DFT-r2SCAN gives Mg₂ZrTiO₆ in No. 146 a magnetic moment of 0.00 μB per atom.

r²SCAN+D4 gives NO in No. 63 a magnetic moment of 0.00 μB per atom.

r²SCAN+U predicts that FeThF6 in P-1 (remark: the magnetic order is undecided) has a magnetic moment of 0.50 μB per atom.

DFT-r2SCAN predicts that K₂CuO₃ in No. 71 (remark: the magnetic order is undecided) has a magnetic moment of 0.17 μB per atom.

DFT-PBE predicts that UMgRu₂ in No. 225 has a magnetic moment of 0.30 μB per atom.

DFT-r2SCAN predicts that CaAl₂SiO₆ in No. 5 has a magnetic moment of 0.00 μB per atom.

DFT-PBE gives BaCaSi in No. 129 a magnetic moment of 0.00 μB per atom.

DFT-PBE predicts that LiIrSn₄ in No. 97 has a magnetic moment of 0.00 μB per atom.